- Sr2ZnCoO2Se2 (space group P3m1): r2SCAN Sr-projected ⟨ωph⟩ 130 cm^-1, Zn-projected ⟨ωph⟩ 153 cm^-1, Co-projected ⟨ωph⟩ 185 cm^-1, O-projected ⟨ωph⟩ 381 cm^-1, Se-projected ⟨ωph⟩ 143 cm^-1
- high-pressure orthorhombic FeP4: r2SCAN distance between the nearest iron and phosphorus atoms 2.16 Å, distance between nearest phosphorus atoms 2.19 Å
- MgAl2S4 (space group Pnma), holes: HSE06 with spin–orbit coupling S at carrier concentration 1e+18 cm⁻³ and T = 300 K 667 uV/K, S at carrier concentration 1e+19 cm⁻³ and T = 300 K 469 uV/K, S at carrier concentration 1e+20 cm⁻³ and T = 300 K 274 uV/K, S at carrier concentration 1e+21 cm⁻³ and T = 300 K 105 uV/K
- LiNb3O8 (space group P21/c): r2SCAN per-axis rms displacement of Li atoms from equilibrium at 298 K 0.145 Å, per-axis rms displacement of Nb atoms from equilibrium at 298 K 0.068 Å, per-axis rms displacement of O atoms from equilibrium at 298 K 0.081 Å
- alpha-CdP2, n-type carriers: r2SCAN with spin–orbit coupling peak thermoelectric power factor per relaxation time at room temperature 10 ×10¹⁰ W/(m K² s), peak thermoelectric power factor per relaxation time at 600 K 27 ×10¹⁰ W/(m K² s), peak thermoelectric power factor per relaxation time at 900 K 42 ×10¹⁰ W/(m K² s)
- CdZnTeSe (space group I212121): r2SCAN+rVV10 and r2SCAN maximum longitudinal piezoelectric stress coefficient 0.10 C m⁻², maximum longitudinal piezoelectric strain constant 1.8 pC/N, maximum shear piezoelectric coefficient d 3.4 pC/N, absolute hydrostatic piezoelectric constant dh 0.0 pC/N, longitudinal piezoelectric g constant maximised over direction 19.6 mV m/N, maximum thickness-mode electromechanical coupling coefficient k_t² 0.1 %
- ScTe (space group P63/mmc): r2SCAN (remark: without LO-TO splitting) highest optical phonon frequency at Γ 218 cm^-1
- NaBrO3 (space group P213), hole-type charge carriers: HSE06 with spin–orbit coupling (remark: The holes are so heavy that they may hop rather than move in bands, which the calculation assumes) peak thermoelectric power factor per relaxation time at room temperature 17 ×10¹⁰ W/(m K² s), peak thermoelectric power factor per relaxation time at 600 K 14 ×10¹⁰ W/(m K² s), peak thermoelectric power factor per relaxation time at 900 K 12 ×10¹⁰ W/(m K² s)
- HgCd2Se2S (space group Cmc21), at T = 300 K: r2SCAN+rVV10 a-axis phonon thermal conductivity κph 0.93 W m-1 K-1, lattice thermal conductivity along the b axis 0.85 W m-1 K-1, c-axis lattice thermal conductivity 1.1 W m-1 K-1
- MgZrIrAl (space group F-43m): r2SCAN stiffness coefficient c11 199 GPa, stiffness coefficient c12 126 GPa, stiffness coefficient c44 102 GPa
- Ba2Hf3O8 (space group C2/m): r2SCAN formation energy relative to the convex hull 104 meV/atom, cohesive energy Ec 7.11 eV/atom, density 7.31 g/cm^3, formation energy E_f calculated with spin–orbit coupling (SOC) -3.582 eV/atom
- Zn2InGaO5 (space group P63/mmc): r2SCAN per-axis rms displacement of Zn atoms from equilibrium at 298 K 0.081 Å, per-axis rms displacement of In atoms from equilibrium at 298 K 0.070 Å, per-axis rms displacement of Ga atoms from equilibrium at 298 K 0.068 Å, per-axis rms displacement of O atoms from equilibrium at 298 K 0.078 Å
- ZrNiP2 (space group P4/nmm): r2SCAN electron–phonon mass-enhancement parameter λ 0.33, relative contribution of the three lowest phonon branches to λ 26 %, SC transition temperature (Tc) 0.00 K, Tc^aniso 0.11 K, electronic specific heat coefficient γ including electron-phonon enhancement 2.9 mJ/(K² mol of formula units), N(EF) for both spins 0.24 per eV per atom
- MgZn3O4 (space group Cm): r2SCAN stiffness coefficient c46 0.0 GPa
- Ge2P2S6 (space group Pc), at T = 300 K: r2SCAN+rVV10 lattice thermal conductivity κL 1.2 W m-1 K-1, lattice thermal conductivity κl in the absence of isotopic disorder 1.2 W m-1 K-1, lattice thermal conductivity κL for 100 nm grains 0.89 W m-1 K-1, lattice component of thermal diffusivity 0.74 mm²/s, volumetric heat capacity at constant volume 1.57 MJ/(m³ K), heat-capacity-weighted relative anharmonic linewidth (% of phonon frequency) 2.3
- BiGaTeO6 (space group P312), electrons: r2SCAN with spin–orbit coupling peak thermoelectric power factor per relaxation time at room temperature 5.1 ×10¹⁰ W/(m K² s), peak thermoelectric power factor per relaxation time at 600 K 16 ×10¹⁰ W/(m K² s), peak thermoelectric power factor per relaxation time at 900 K 28 ×10¹⁰ W/(m K² s)